DFT results

## InMe3 adsorbed on Mo(110), with half a layer of O in threefold hollows (2×1), coverage 0.89 per nm², reacted: split into InCH3 (on Mo) and 2 × CH3 (on Mo), 2 In-C bonds opened
vdW-DF2 results
remark: not checked against measurements; other products may be lower
reactive chemisorption energy, gas-phase reference (negative = exothermic): -1.04 eV

## H2Se adsorbate on NH2/NH-terminated β-Si3N4(0001) (6.0 NH2 nm⁻², 6.0 NH nm⁻²), coverage 0.67 per nm², reacted: split into SeH (unbound) and H (on N), 1 Se-H bond opened
rev-vdW-DF2//r2SCAN+rVV10 results
remark: not checked against measurements; other products may be lower
reactive chemisorption energy, gas-phase reference (negative = exothermic): -0.32 eV

## atomic S adsorbed on α-cristobalite SiO2(101) with 4.9 single silanols per nm², coverage 0.61 per nm², reacted: SOH (with OH from the surface, on Si)
RPBE-D3//r2SCAN+rVV10 results
remark: the same calculation in r2SCAN+rVV10 missed its lab check; other products may be lower
reactive chemisorption energy, gas-phase reference (negative = exothermic): -1.45 eV

## acetic acid adsorbed on hydroxylated monoclinic HfO2(-111), with 2.3 terminal OH, 2.3 bridging OH and 2.3 H2O per nm², coverage 0.76 per nm², reacted: split into C2H3O2 (on Hf) and H (on O), 1 O-H bond opened
r2SCAN+rVV10 results
remark: not checked against measurements; other products may be lower
reactive chemisorption energy, gas-phase reference (negative = exothermic): -1.80 eV

## SiH3(NiPr2) on Ir(111) precovered with 0.25 ML O in fcc sites, (2×2) cell, coverage 0.98 per nm², reacted: split into SiC6H14N (on Ir and O), 2 × H (on Ir) and OH (with O from the surface, unbound), 3 Si-H bonds opened
rev-vdW-DF2 results
remark: not checked against measurements; other products may be lower
reactive chemisorption energy, gas-phase reference (negative = exothermic): -4.53 eV

## HBr adsorbed on θ-TaN(0001), with a full layer of NH in the places of the next N, coverage 1.12 per nm², reacted: split into Br (unbound) and H (on N), 1 Br-H bond opened
rev-vdW-DF2 results
remark: not checked against measurements; an idealized termination; other products may be lower
reactive chemisorption energy, gas-phase reference (negative = exothermic): -0.66 eV

## AlEt3 adsorbed on Ge(100)-(2×1), with one Cl on each dimer atom, coverage 0.78 per nm², reacted: split into AlC4H10Cl (with Cl from the surface, on Cl) and C2H5 (on Ge), 1 Al-C bond opened
RPBE-D3//r2SCAN+rVV10 results
remark: not checked against measurements; counts from the monomer, though the vapour can be largely dimers; other products may be lower
reactive chemisorption energy, gas-phase reference (negative = exothermic): -1.78 eV

## HF adsorbed on bare NiO(100), coverage 0.73 per nm², reacted: split into F (on Ni) and H (on O), 1 F-H bond opened
rev-vdW-DF2//r2SCAN+rVV10 results
remark: not checked against measurements; no Hubbard U; other products may be lower
reactive chemisorption energy, gas-phase reference (negative = exothermic): -0.53 eV

## Cl2 adsorbed on the clean Ru(0001) surface, coverage 0.99 per nm², reacted: split into 2 × Cl (on Ru), 1 Cl-Cl bond opened
vdW-DF2 results
remark: the same calculation in r2SCAN+rVV10 missed its lab check
reactive chemisorption energy, gas-phase reference (negative = exothermic): -4.48 eV

## F2 adsorbed on bare Si0.5Ge0.5(100), with buckled dimers (p(2×2)), coverage 0.82 per nm², reacted: split into 2 × F (on Si), 1 F-F bond opened
HSE06-D3//r2SCAN+rVV10 results
remark: the same calculation in r2SCAN+rVV10 missed its lab check; one random arrangement of the alloy
reactive chemisorption energy, gas-phase reference (negative = exothermic): -8.99 eV

## acetylacetone (enol) adsorbed on fluorinated wurtzite ZnO(10-10), with 11.9 F per nm², coverage 0.75 per nm², reacted: split into C5H7O2 (on Zn) and H (on O), 1 O-H bond opened
HSE06-D3//r2SCAN+rVV10 results
remark: not checked against measurements; the surface is metastable, as it has a lower form; other products may be lower
reactive chemisorption energy, gas-phase reference (negative = exothermic): -1.19 eV

## SiH4 adsorbed on fluorinated rutile GeO2(110), with 5.6 terminal F and 5.6 bridging F per nm², coverage 0.93 per nm², reacted: split into SiH2F2 (with F2 from the surface, unbound) and H2 (unbound), 2 Si-H bonds opened and 1 H-H bond formed
rev-vdW-DF2//r2SCAN+rVV10 results
remark: not checked against measurements; electrons probably enter the slab's conduction band, so it's sensitive to the cell and method; depends on the slab's thickness; other products may be lower
reactive chemisorption energy, gas-phase reference (negative = exothermic): -1.31 eV

## AlN(10-10) with one OH on each top Al and one H on each top N, with adsorbed HCl, coverage 1.08 per nm², reacted: split into Cl (unbound) and H (on O), 1 Cl-H bond opened
HSE06-D3//r2SCAN+rVV10 results
remark: not checked against measurements; the surface is metastable, as it has a lower form
reactive chemisorption energy, gas-phase reference (negative = exothermic): -0.84 eV

## MoO2Cl2/monoclinic ZrO2(-111) adsorption system, bare surface, coverage 0.75 per nm², reacted: split into MoO2Cl (on O and Zr) and Cl (on Zr), 1 Mo-Cl bond opened
r2SCAN+rVV10 results
remark: not checked against measurements; other products may be lower
reactive chemisorption energy, gas-phase reference (negative = exothermic): -3.21 eV

## H2S on bare TiN(111) (Ti termination), coverage 1.08 per nm², reacted: split into S (on Ti) and 2 × H (on Ti), 2 S-H bonds opened
vdW-DF2 results
remark: the same calculation in r2SCAN+rVV10 missed its lab check; other products may be lower
reactive chemisorption energy, gas-phase reference (negative = exothermic): -6.06 eV

## SF6 adsorbed on the clean Co(0001) surface, coverage 1.19 per nm², reacted: split into SF4 (on Co) and 2 × F (on Co), 2 S-F bonds opened
vdW-DF2 results
remark: the same calculation in r2SCAN+rVV10 missed its lab check; other products may be lower
reactive chemisorption energy, gas-phase reference (negative = exothermic): -3.71 eV

## AlMe3 adsorbed on fluorinated α-Al2O3(0001), with 5.1 terminal F and 5.1 bridging F per nm², coverage 0.73 per nm², reacted: split into AlC2H6 (on F) and CH3 (on Al), 1 Al-C bond opened
HSE06-D3//r2SCAN+rVV10 results
remark: not checked against measurements; counts from the monomer, though the vapour can be largely dimers; other products may be lower
reactive chemisorption energy, gas-phase reference (negative = exothermic): -2.39 eV

## EtSH adsorbed on bare NiSi(010), in the setting Pnma, whose b is the shortest axis, coverage 0.89 per nm², reacted: split into C2H5S (on Si) and H (on Si), 1 S-H bond opened
rev-vdW-DF2 results
remark: not checked against measurements; the thin slab distorts; the surface is metastable, as it has a lower form; other products may be lower
reactive chemisorption energy, gas-phase reference (negative = exothermic): -2.15 eV

## HfCl4 on a clean Si(111) slab with a (2×2) adatom–rest-atom structure, coverage 0.65 per nm², reacted: split into HfCl3 (on Si) and Cl (on Si), 1 Hf-Cl bond opened
rev-vdW-DF2//r2SCAN+rVV10 results
remark: the same calculation in r2SCAN+rVV10 missed its lab check; other products may be lower
reactive chemisorption energy, gas-phase reference (negative = exothermic): -1.37 eV

## AsH3 adsorbed on bare C54-TiSi2(001), coverage 0.64 per nm², reacted: split into AsH2 (on Si and Ti) and H (on Si and Ti), 1 As-H bond opened
rev-vdW-DF2 results
remark: not checked against measurements; the thin slab distorts; the surface is metastable, as it has a lower form; other products may be lower
reactive chemisorption energy, gas-phase reference (negative = exothermic): -1.29 eV

## SiHCl3/β-Ga2O3(010) (clean surface), coverage 0.73 per nm², reacted: split into SiHCl2 (on Ga and O) and Cl (on Ga), 1 Si-Cl bond opened
r2SCAN+rVV10 results
remark: not checked against measurements; the surface is metastable, as it has a lower form; other products may be lower
reactive chemisorption energy, gas-phase reference (negative = exothermic): -3.36 eV

## SnI4 adsorbed on the clean Cu(111) surface, coverage 1.14 per nm², reacted: split into SnI2 (on Cu) and 2 × I (on Cu), 2 I-Sn bonds opened
rev-vdW-DF2 results
remark: the same calculation in r2SCAN+rVV10 missed its lab check
reactive chemisorption energy, gas-phase reference (negative = exothermic): -4.75 eV

## HCHO adsorbed on hydroxylated anatase TiO2(001), with 4.7 terminal OH per nm², coverage 0.78 per nm², reacted: CH3O2 (with OH from the surface, on Ti)
rev-vdW-DF2//r2SCAN+rVV10 results
remark: not checked against measurements; the real surface's reconstruction is left out; other products may be lower
reactive chemisorption energy, gas-phase reference (negative = exothermic): -0.98 eV

## SiH2I2 adsorbed on bare W(110), coverage 0.88 per nm², reacted: split into SiH2 (on W) and 2 × I (on W), 2 I-Si bonds opened
r2SCAN+rVV10 results
remark: this method missed its lab check; other products may be lower
reactive chemisorption energy, gas-phase reference (negative = exothermic): -6.22 eV

## HCl on the bare, symmetric-dimer (2×1)-reconstructed diamond(100) surface, coverage 0.99 per nm², reacted: split into Cl (on C) and H (on C), 1 Cl-H bond opened
ωB97M-V//r2SCAN+rVV10 results
remark: the same calculation in r2SCAN+rVV10 missed its lab check; other products may be lower
reactive chemisorption energy, gas-phase reference (negative = exothermic): -2.43 eV

## (3-dimethylaminopropyl)dimethylindium adsorbed on bare amorphous InGaZnO4, coverage 0.86 per nm², reacted: split into InC6H15N (on O) and CH3 (on In), 1 In-C bond opened
r2SCAN+rVV10 results
remark: not checked against measurements; one small patch, and a learned potential made the glass; other products may be lower
reactive chemisorption energy, gas-phase reference (negative = exothermic): -2.69 eV

## SiH3(NMe2) adsorbed on hydroxylated bixbyite In2O3(111), with 3.4 bridging OH per nm², coverage 0.56 per nm², reacted: split into SiC2H8N (on O) and H (on O), 1 Si-H bond opened
rev-vdW-DF2//r2SCAN+rVV10 results
remark: not checked against measurements; electrons probably enter the slab's conduction band, so it's sensitive to the cell and method; other products may be lower
reactive chemisorption energy, gas-phase reference (negative = exothermic): -1.92 eV

## SiCl4 adsorbed on bare rutile SnO2(110), coverage 0.78 per nm², reacted: split into SiCl3 (on O and Sn) and Cl (on Sn), 1 Si-Cl bond opened
RPBE-D3//r2SCAN+rVV10 results
remark: not checked against measurements; depends on the slab's thickness; other products may be lower
reactive chemisorption energy, gas-phase reference (negative = exothermic): -2.19 eV

## CF3 adsorbed on bare CoSi2(111), ending in a Si-Co-Si trilayer, coverage 0.91 per nm², reacted: split into CF2 (on Co and Si) and F (on Si), 1 C-F bond opened
vdW-DF2 results
remark: not checked against measurements; other products may be lower
reactive chemisorption energy, gas-phase reference (negative = exothermic): -3.05 eV

## HCOOH adsorbed on bare bixbyite Y2O3(111), coverage 0.52 per nm², reacted: split into CHO2 (on Y) and H (on O), 1 O-H bond opened
r2SCAN+rVV10 results
remark: other products may be lower
reactive chemisorption energy, gas-phase reference (negative = exothermic): -3.45 eV

## SiMe3(NMe2) adsorbed on bare GaN(10-10), coverage 1.01 per nm², reacted: split into SiC4H12N (on Ga and N) and CH3 (on Ga), 1 Si-C bond opened
RPBE-D3//r2SCAN+rVV10 results
remark: not checked against measurements; other products may be lower
reactive chemisorption energy, gas-phase reference (negative = exothermic): -3.20 eV

## EtSH adsorbed on bare Ta(110), coverage 0.81 per nm², reacted: split into C2H5S (on Ta) and H (on Ta), 1 S-H bond opened
r2SCAN+rVV10 results
remark: this method missed its lab check; other products may be lower
reactive chemisorption energy, gas-phase reference (negative = exothermic): -4.71 eV